DFT results

We ran HSEsol on Mg$_{8}$Ga$_{16}$Te$_{16}$Se$_{15}$S [P1] and found that its ΔE$_{f}$ is -0.74 eV per atom. We ran r2SCAN on MgPtIn [F$\bar{4}$3m] and found that its cell volume per atom is 21.0 Å³/atom. When ullmannite-type BiIrSe is calculated with HSE06+D3, the computed E$_{g}$ is 1.36 eV. When BaMg$_{4}$Ge$_{2}$ [Cmmm] is calculated with PBEsol, the modulus of rigidity (G) is 34 GPa and the modulus of elasticity is 82 GPa. When GeSiTe3 [P21/c] is calculated with r2SCAN+rVV10, the cell volume per atom is 32.8 Å³/atom. When Ca$_{3}$Cu$_{8}$Sn$_{4}$ [P6$_{3}$mc] is calculated with r2SCAN, the bulk elastic modulus is 79 GPa. We ran the study of adsorption in HSE06 (starting from r2SCAN's structures) on a wurtzite magnesium telluride(11$\bar{2}$0) slab and found that its H adsorption energy (HSE06) is 1.73 eV. We ran r2SCAN on Mg$_{8}$Mn$_{3}$O$_{11}$ [R$\bar{3}$m] and found that its net magnetic moment μ is 0.00 μB/atom. We ran the Wannier-Mott model (on r2SCAN's masses and permittivity) on MgCd$_{2}$S$_{3}$ [Cmc2$_{1}$] (remark: by the Wannier-Mott model) and found that its computed exciton binding energy included in the optical gap is 0.09 eV. When tetragonal CsZn4P3 [P4/mmm, no. 123] is calculated with r2SCAN, the minimum anti-site pair energy is 4.45 eV. When a Sr$_{3}$Pd$_{7}$B$_{2}$(10$\bar{1}$4) slab [R$\bar{3}$m] is calculated with r2SCAN, the surface energy γ is 1.02 J m-2. We ran r2SCAN on Li2Se2 [P-1] and found that its net magnetic moment μ is 0.00 μB/atom.